{"formula": "Al2TaNbO8", "sg": "C2", "case": "neutral Al monovacancy (V_Al) (site 1 of 2), 24-atom cell", "xc": "PBEsol+SOC", "net spin moment of the cell [μB]": 2.975, "largest spin moment on one atom [μB]": 0.570, "largest orbital moment on one atom, in size [μB]": 0.003}
{"formula": "YPSe4", "sg": "P-1", "xc": "HSE06+D3(BJ)", "electron effective mass [m_e]": 0.65}